{"compound": "triclinic NiFe₂TaO₆", "space_group": "No. 1", "method": "HSE06 fit to orders, Monte Carlo", "Curie temperature T_C from exchange parameters fitted to HSE06 energies of magnetic configurations [K]": 117}
{"compound": "tetragonal Fe₃O₄", "space_group": "No. 141", "system": "transition: Curie", "method": "HSE06 fit to orders, Monte Carlo", "Curie temperature T_C from exchange parameters fitted to HSE06 energies of magnetic configurations [K]": 351, "measured": "Fe3O4 (Fd-3m): Curie temperature = 858 K (bulk)"}
{"compound": "triclinic Gd₄MgMnCr₂O₁₂", "space_group": "No. 2", "system": "couplings: orders-hse06, transition: Curie, tesla: 5", "method": "HSE06 fit to orders, Monte Carlo", "Curie temperature T_C from exchange parameters fitted to HSE06 energies of magnetic configurations [K]": 32}
{"compound": "triclinic Cu₅FeO₄", "space_group": "No. 2", "system": "transition: Curie", "method": "HSE06 fit to orders, Monte Carlo", "Curie temperature T_C from exchange parameters fitted to HSE06 energies of magnetic configurations [K]": 398}
{"compound": "monoclinic Lu₂NiMnO₆", "space_group": "No. 14", "system": "couplings: orders-hse06, transition: Curie, tesla: 5", "method": "HSE06 fit to orders, Monte Carlo", "Curie temperature T_C from exchange parameters fitted to HSE06 energies of magnetic configurations [K]": 75, "measured": "Curie temperature = 45 K"}
{"compound": "LiCu3Mn5O12", "space_group": "I212121", "system": "transition: Curie", "method": "HSE06 fit to orders, Monte Carlo", "Curie temperature T_C from exchange parameters fitted to HSE06 energies of magnetic configurations [K]": 123}
{"compound": "rhombohedral Mg₂FeOsO₆", "space_group": "No. 146", "system": "transition: Curie", "method": "HSE06 fit to orders, Monte Carlo", "Curie temperature T_C from exchange parameters fitted to HSE06 energies of magnetic configurations [K]": 466}
{"compound": "NiMnSc2O6", "space_group": "P21/c", "system": "couplings: orders-hse06, transition: Curie, tesla: 5", "method": "HSE06 fit to orders, Monte Carlo", "Curie temperature T_C from exchange parameters fitted to HSE06 energies of magnetic configurations [K]": 13}
{"compound": "tetragonal Ba₃Mn₄Zn₄As₄Te₅", "space_group": "No. 115", "system": "transition: Curie", "method": "HSE06 fit to orders, Monte Carlo", "Curie temperature T_C from exchange parameters fitted to HSE06 energies of magnetic configurations [K]": 552}
{"compound": "CrTiO4", "space_group": "Cc", "system": "transition: Curie", "method": "HSE06 fit to orders, Monte Carlo", "Curie temperature T_C from exchange parameters fitted to HSE06 energies of magnetic configurations [K]": 99}
{"compound": "barium hexaferrite (BaFe₁₂O₁₉)", "system": "transition: Curie", "method": "HSE06 fit to orders, Monte Carlo", "Curie temperature T_C from exchange parameters fitted to HSE06 energies of magnetic configurations [K]": 620, "measured": "Curie temperature = 730 K (M-type hexaferrite, Mössbauer spectrometry)"}
{"compound": "CrMoO4", "space_group": "Cmmm", "method": "HSE06 fit to orders, Monte Carlo", "Curie temperature T_C from exchange parameters fitted to HSE06 energies of magnetic configurations [K]": 117}